First-principles data

## 4H-SiC [P63mc], scandium–carbon defect pair (Sc_Si–C_i), energetically preferred configuration in each charge state
r2SCAN results
remark: not checked against measurements
lowest eigenvalue of the elastic dipole tensor in charge state -1, with the Fermi level at the VBM (positive for lattice expansion): 16.1 eV
P2 (principal elastic dipole components ordered P1 ≤ P2 ≤ P3, positive = expansive), q = -1, EF = E_VBM: 25.3 eV
maximum principal elastic dipole, charge -1, EF − E_VBM = 0 (positive for expansion): 42.8 eV

## zinc-blende GaAs, gallium–silicon defect pair (Ga_As–Si_As), energetically preferred configuration in each charge state
DD-r2SCAN results
remark: the spin is unsure
P_min (q = 0), lowest principal value of the elastic dipole tensor Pij (P > 0 for expansion): -3.2 eV
median of the three elastic dipole tensor eigenvalues for the defect with charge 0 (positive when the crystal tends to expand): 2.6 eV
elastic dipole tensor, max. principal value (q = 0, > 0 for expansion): 8.0 eV

## Hf1 O4 Si1 [I41/amd], iron interstitial (Fe_i), lowest-energy state along the hop path
PBEsol results
remark: the supercell may bias an open shell's anisotropy; not checked against measurements
P_min (q = 0), lowest principal value of the elastic dipole tensor Pij (P > 0 for expansion): 7.4 eV
median of the three elastic dipole tensor eigenvalues for the defect with charge 0 (positive when the crystal tends to expand): 9.0 eV
elastic dipole tensor, max. principal value (q = 0, > 0 for expansion): 11.9 eV

## α-BeO, boron–fluorine defect pair (B_Be–F_O), energetically preferred configuration in each charge state
HSE06 results
remark: not checked against measurements
lowest eigenvalue of the elastic dipole tensor in charge state -1, with the Fermi level at the VBM (positive for lattice expansion): 4.0 eV
P2 (principal elastic dipole components ordered P1 ≤ P2 ≤ P3, positive = expansive), q = -1, EF = E_VBM: 18.0 eV
maximum principal elastic dipole, charge -1, EF − E_VBM = 0 (positive for expansion): 23.6 eV